First-principles data

Formula; System; Theory; Remark; Result
2H-aluminium nitride; C–B complex (C_N–B_Al), net charge 0, C1 with pseudo-Cs symmetry; RPBE at r2SCAN's lattice; -; d(B–C) at the defect 1.645 Å
GaSb (F-43m) at a substitutional Be doping level of 5.5×10²⁰ cm⁻³ (Ga-site dopant fraction x = 3.12%); periodically repeated neutral impurity, at the pure host's r2SCAN+rVV10 lattice constants, SOC not included; TASK on r2SCAN geometries; the same calculation in HSE06 missed its lab check; "increase in the optical gap ΔEg,opt 0.543 eV; hole optical mass 0.311 m_e; unscreened free-carrier plasma energy 1.56 eV"